First-principles data

| crystal | symmetry | system | method | remark | result | measured |
|---|---|---|---|---|---|---|
| BaCuAs2 | Cmcm | - | HSE06 | - | density of states N(E) averaged over approximately EF ± 0.2 eV 0.203 states/eV per atom | - |
| Nb2PtNi | I4/mmm | - | PET-OMat-S (machine-learned potential) | without LO-TO splitting | highest phonon wavenumber at q = 0 (without LO–TO splitting) 255 cm-1 | - |
| CdAsO2Cl | P21/m | cell parameters taken from CdSbO2Cl | OFR2 | - | calculated smallest valence-to-conduction band gap at the same k-point 2.550 eV | - |
| FeCo4Pd | P2/m | - | optB88-vdW | doubtful: it includes the strain energy of another functional's geometry | formation enthalpy 0.06 eV per atom | - |
| SnGeSi6 | P-42m | -1.2% biaxial strain in the (001) plane | r2SCAN | - | lattice constant a 5.537 angstrom; unit-cell edge length c 5.661 angstrom; ρ 3.443 g/cm³; mean nearest-neighbor separation 2.393 angstrom; distance from germanium to the closest atom in its first coordination shell 2.409 angstrom; longest Ge–X distance (X = first-shell neighbor) 2.409 angstrom | - |
| Y3AlN | Pm-3m | -1.6% biaxial strain in the (111) plane | PBEsol | - | ρ0λ along c 21.84 10⁻¹⁶ Ω m²; E(ε) − E(0) 7.130 meV per atom; half-trace of the in-plane stress tensor (compression negative) -3.488 GPa | - |
| BaCo2Ge2 | I4/mmm | - | HSEsol | - | calculated Eg 0.00 eV | - |
| Hf8Ir2AgAu | I4/mmm | - | BLYP | doubtful: it includes the strain energy of another functional's geometry | energy relative to the composition-weighted average of Hf4IrAu and Hf4IrAg in their P4/mmm forms -1.414 meV per atom | - |
| 1T-VTe2 | P-3m1 | -4.5% biaxial strain in the (0001) plane, other dimensions held | HSE06+D3(BJ) | - | density of states N(E) averaged over approximately EF ± 0.2 eV 0.368 states/eV per atom; degree of spin polarisation around EF 49.12 %; largest atomic spin magnetic moment 1.759 Bohr magnetons; E(ε) − E(0) 40.99 meV per atom; half-trace of the in-plane stress tensor (compression negative) -7.072 GPa | - |
| YPdP | P63/mmc | +2% biaxial strain in the (0001) plane | HISS | - | cell volume per atom 19.0 Å³ per atom | - |
| K4CdN2 | R-3m | - | PET-OMAD-S (machine-learned potential) | without LO-TO splitting | highest phonon wavenumber at q = 0 (without LO–TO splitting) 547 cm-1 | - |
| Be2ZnCdS4 | Pc | on the lattice of Be2ZnCdSe4 | r2SCAN | - | calculated Eg 2.84 eV | - |
| GaSi2HS | P3m1 | - | PBE0 | - | calculated Eg 2.63 eV | - |
| In2O3 | P63/mmc | - | HSE06 | - | lattice constant a 3.506 angstrom; unit-cell edge length c 12.54 angstrom; ρ 6.907 g/cm³; mean nearest-neighbor separation 2.123 angstrom; distance from indium to the closest atom in its first coordination shell 2.024 angstrom; longest In–X distance (X = first-shell neighbor) 2.247 angstrom | In2O3 (D5_3, Ia-3): density = 7.179 g/cm³ |
| HfTiZnCu | P4mm | - | PBEsol | - | elastic Debye temperature θD 321.5 K | - |
| ordered Ga0.8In0.2N | Immm | - | vdW-DF2 | - | cell volume per atom 11.3 Å³ per atom | - |
| LiSc2O3H | Immm | - | PBEsol+U | - | directionally averaged hole effective mass (harmonic mean) 0.682 m0 | - |
| VSnS2Te2 | P3m1 | - | HSE06+D3(BJ) | - | density of states N(E) averaged over approximately EF ± 0.2 eV 0.168 states/eV per atom; degree of spin polarisation around EF 44.30 %; largest atomic spin magnetic moment 1.860 Bohr magnetons | - |
| VS2 | P63/mmc | cell parameters taken from NbS2 | r²SCAN+D3(BJ) | - | lowest ω_opt(Γ) (< 0 if imaginary) 15.57 cm-1 | - |
| SrScAgS3 | Cmcm | - | HSE06 | without LO-TO splitting | highest phonon wavenumber at q = 0 (without LO–TO splitting) 316 cm-1 | - |
| CsLaSTe | R3m | - | WC | - | cell volume per atom 36.2 Å³ per atom | - |
| CsO | Cmce | - | GAM | - | direction-averaged optical dielectric constant 3.247; zero-frequency electronic refractive index (directional average) 1.802 | - |
| Hg2Zn3STe4 | R3m | on the lattice of Cd2Zn3STe4 | r²SCAN+rVV10 | doubtful: the gap is so narrow that the bands may be crossed or inverted | calculated Eg 0.02 eV | - |
| C | Fd-3m | shear strain of +3.38% between the [001] and [110] directions | r2SCAN | - | mean nearest-neighbor separation 1.519 angstrom; distance from carbon to the closest atom in its first coordination shell 1.519 angstrom; longest C–X distance (X = first-shell neighbor) 1.565 angstrom | - |